First-principles data

amorphous HfO2 with 6.7 OH/nm², reaction O-H* + MoCl5 → O-MoCl4* + HCl at a full inhibitor layer of butanethiol (bound by BuSH + OH* → C4H9S* + H2O; 3.3 per nm²), 1.19 nm² periodic slab, gas held at 10 Pa / transition-state theory on rev-vdW-DF2//r2SCAN+rVV10 (remark: not checked against measurements; from a constrained structure, not a true saddle; one patch of a glass that a learned potential made; the products lie above the transition state; with estimated vibrations) / lg(r_net / s⁻¹) per site, competing pathways excluded, T = 250 °C -4.0 / lg(r_net / s⁻¹) per site, competing pathways excluded, T = 400 °C -3.6 / lg(r_net / s⁻¹) per site, competing pathways excluded, T = 550 °C -3.3
β-Ga2O3, N_i, M_tot = 1 μ_B at q = 0, M_tot = 0 μ_B at q = -1, metastable state at q = 0 / DD-r2SCAN + one-dimensional multiphonon theory with HSE06 coupling (remark: the carrier changes its orbital on the way; the host also self-traps holes; from an extrapolated curve; other routes probably dominate; near or past the s-wave limit, so it only shows fast capture; such values missed their lab check badly, and real capture can be far faster) / hole capture cross section by direct multiphonon emission at 300 K for the defect in charge state -1 3.6e-19 cm²